Crystal  Case  Functional  Remark  Transition level above valence band of bixbyite In2O3 (+2/+1) [eV]  Transition level below conduction band of bixbyite In2O3 (+2/+1) [eV]  Transition level above valence band of amorphous Al2O3 (+2/+1) [eV]  Transition level below conduction band of amorphous Al2O3 (+2/+1) [eV]  Transition level above valence band of bixbyite In2O3 (+1/0) [eV]  Transition level below conduction band of bixbyite In2O3 (+1/0) [eV]
O vacancy near the interface between amorphous Al2O3 and bixbyite In2O3(001), Al2O3 on top  4.8 Å into the bixbyite In2O3 from interface 2, at a site bonded to 4 In  hybrid DFT (HSE06)  one site in one model; not converged with the cell's size; this method missed its lab check  2.44  0.16  2.03  3.41  2.47  0.13